DFT results

formula, space group, functional, lowest zone-center optical phonon frequency (negative if imaginary) [cm-1]
RbVI6, C2/m, PET-OMat-S (machine-learned potential), -26.64